DFT results

At the PBE+D3(BJ) level, trigonal VSnSe₄ (vanadium tin selenide) (P3̄m1, no. 164) (+2% uniaxial strain along [11-20], other dimensions held) shows a density of states within about 0.4 eV of the Fermi level of 0.495 states/eV per atom, a spin polarisation near the Fermi level of 71.52 %, a largest spin moment on one atom of 1.364 μB, an energy relative to the unstrained cell of 2.352 meV/atom and a uniaxial stress, positive in tension of 1.726 GPa.
According to WC, orthorhombic NbVO₄ (niobium vanadium oxide) (Cmmm, no. 65) (+0.75% uniaxial strain along [001]) has a net moment of 0.33 μB/atom.